First-principles data

Within B3LYP-D4/C-PCM, the sixth transition state in the aqueous cleavage of the Si-N bond of Si(NH2)2(OH)-N(SiH3)2 (a cluster model of silicon nitride) by HF2⁻ with NH4⁺ (3 further explicit waters, etchant at 1 mol/L, its parts already together, associative path; at this point: Si-N breaks) is found to have a length of the Si–N bond to the leaving group of 2.763 Å and an imaginary frequency magnitude of 66 cm-1.
the first activated complex in the acid hydrolysis with H3O⁺ of the Si-N bond of silicon nitride cluster SiF3-NHSiH3 in water (no further explicit waters, etchant at 1 mol/L, associative path; at this point: Si-O forms) was studied in B3LYP-D4/C-PCM, where its length of the Si–N bond to the leaving group equals 1.774 Å, its imaginary frequency magnitude equals 93 cm-1, its silicon–oxygen separation along the forming bond equals 2.796 Å and its angle of the bond being formed to the leaving-group bond equals 68 degrees.
Within B3LYP-D4/C-PCM, the intermediate in the aqueous cleavage of the Si-N bond of Si(CH3)(OH)2-NHSiH3 (a cluster model of SiCN) by HF with H3PO4 (3 further explicit waters, etchant at 1 mol/L, its parts already together, associative path; at this point: adduct) is found to have a length of the Si–N bond to the leaving group of 2.004 Å, a new Si–F bond length of 1.752 Å and an angle subtended at the central atom by the added group and the leaving group of 170 degrees.
Within B3LYP-D4/C-PCM, the fifth transition state in the aqueous cleavage of the Si-N bond of Si(SiH3)2(NH2)-NHSiH3 (a cluster model of silicon-rich nitride) by OH⁻ (3 further explicit waters, etchant at 1 mol/L, associative path; at this point: 2 Si-N bonds break and H transfer) is found to have a length of the Si–N bond to the leaving group of 2.421 Å and an imaginary frequency magnitude of 103 cm-1.
Within B3LYP-D4/C-PCM, transition state 2 of the aqueous Si(OH)3-NHSiH3 + H3PO4 reaction (Si-N cleavage, silicon nitride cluster model) (4 further explicit waters, etchant at 1 mol/L, associative path; at this point: Si-N breaks) is found to have a length of the Si–N bond to the leaving group of 2.507 Å and an imaginary frequency magnitude of 125 cm-1.
Within B3LYP-D4/C-PCM, the eighth transition state in the aqueous cleavage of the Si-N bond of Si(NH2)2-NH in the ring Si(NH2)2NH(SiH2NH)3 (a cluster model of silicon nitride) by water (helped by H3PO4) (3 further explicit waters, etchant at 1 mol/L, associative path; at this point: Si-N breaks) is found to have a length of the Si–N bond to the leaving group of 2.537 Å and an imaginary frequency magnitude of 129 cm-1.